Calculated properties

SevenNet-0 (machine-learned potential) gives the (010) surface of Fe2CoPt3 (Cmmm) (17.0 Å film) a γ_surf of 1.43 J/m2.
r2SCAN+D3(BJ) predicts that a (100)-oriented AlZn7 surface (I4/mmm) (t_film = 7.7 Å) has a γ_surf of 1.39 J/m2.
PET-OMAD-S (machine-learned potential) predicts that a (110)-oriented MgMoTi2 surface (P4/mmm) (t_film = 11.4 Å) has a γ_surf of 1.70 J/m2.
PBEsol predicts that a (100)-oriented C4HfZr5 surface (C2/m) (t_film = 6.9 Å) has a γ_surf of 1.58 J/m2.
PET-OMAD-S (machine-learned potential) predicts that a (101)-oriented Al4Mo2Sc surface (I4/mmm) (t_film = 8.2 Å) has a γ_surf of 1.91 J/m2.
optB88-vdW predicts that a (11-20)-oriented CMo2N2Ta surface (P-6m2) (t_film = 5.8 Å) (remark: doubtful: it includes the strain energy of another functional's geometry) has a γ_surf of 3.11 J/m2.
PBEsol gives a (10-10)-oriented CoGaZr surface (P-62m) (t_film = 19.8 Å) a γ_surf of 2.11 J/m2.
optB88-vdW predicts that a (001)-oriented AgAu2Cu2Pd2 surface (C2/m) (t_film = 17.7 Å) (remark: doubtful: it includes the strain energy of another functional's geometry) has a γ_surf of 1.46 J/m2.
PET-MAD-S 1.6 (machine-learned potential) gives a (100)-oriented BaGa3Pt surface (I4mm) (t_film = 8.9 Å) a γ_surf of 0.83 J/m2.
r²SCAN gives a (11-20)-oriented AlInMg4Pt2 surface (P-6m2) (t_film = 6.7 Å) a γ_surf of 1.09 J/m2.
rev-vdW-DF2 predicts that the (110) surface of TiSe (Pnma) (9.0 Å film) (remark: doubtful: it includes the strain energy of another functional's geometry) has a γ_surf of 1.52 J/m2.
HSE03 gives a (11-20)-oriented CMo2Ta surface (P63/mmc) (t_film = 4.5 Å) (remark: doubtful: it includes the strain energy of another functional's geometry) a γ_surf of 3.01 J/m2.